Calculated properties

At the r²SCAN level, HfNiPd (space group Amm2) shows a plasma frequency of 3.57 eV, a rms Fermi velocity of 4.63 ×10⁵ m/s, a resistivity times mean free path of 20.1 ×10⁻¹⁶ Ω m², a lowest plasma frequency of 2.01 eV, a highest plasma frequency of 4.37 eV and a resistivity times mean free path along best axis of 13.6 ×10⁻¹⁶ Ω m².
At the r²SCAN level, monoclinic Sr2InGe (space group P21/m) shows a nearest neighbours (In–Ge) of 2.81 Å and a nearest neighbours (Sr–Ge) of 3.33 Å.
According to r²SCAN, tetragonal Ir4Zn3Si (space group I4/mmm) (remark: metallic, and in good metals electrons carry most of the heat) has a bulk over shear modulus of 2.28, a longitudinal sound speed of 5.05 km/s, a transverse sound speed of 2.65 km/s, a mean sound speed of 2.97 km/s, a Debye temperature of 373 K and a minimum lattice thermal conductivity of 1.0 W/(m K).
At the r²SCAN level, monoclinic Ca3Cu2In3 (space group C2/m) (remark: metallic, and in good metals electrons carry most of the heat) shows a bulk over shear modulus of 2.09, a longitudinal sound speed of 3.74 km/s, a transverse sound speed of 2.02 km/s, a mean sound speed of 2.26 km/s, a Debye temperature of 231 K and a minimum lattice thermal conductivity of 0.51 W/(m K).